DFT results

Task: estimate the r²SCAN on r²SCAN+rVV10 geometries result for an isolated slab with 6 metal-atom layers built from bulk P42/nmc ZrO<sub>2</sub> in the (101) orientation (indexed on a 3.6 × 3.6 × 5.2 Å cell, bare, doped with 1 Mg for Zr and 1 O vacancy per 45 Å² cell, dopants in the middle layers) (remark: not checked against measurements; the doped film is only metastable; includes a rearrangement of a face).
Answer: Mg substitution energy, rocksalt MgO consumed and monoclinic ZrO<sub>2</sub> produced 1.221 eV per Mg and magnitude of the change in the vacuum-level step ΔE<sub>vac</sub> due to doping 0.35 eV